First-principles data

transjordanite (Ni2P) by DFT-r2SCAN => density 7.54 g/cm³, energy above competing phases 33 meV/atom, cohesive energy 4.72 eV/atom, states at Fermi level 0.64 per eV per atom [experiment: density 7.2 g/cm³ (pycnometry)]
CeSc4Al5 (space group R-3m, No. 166) by DFT-r2SCAN => shear modulus 41 GPa, Young's modulus 103 GPa
RbBaBr3 (space group Pnma, No. 62) by r2SCAN+rVV10 => energy of formation -2.26 eV per atom
CsBa2TaW2O8N2 (space group P4/mmm, No. 123) by DFT-PBE => density 7.12 g/cm³, energy above competing phases 85 meV/atom, cohesive energy 6.25 eV/atom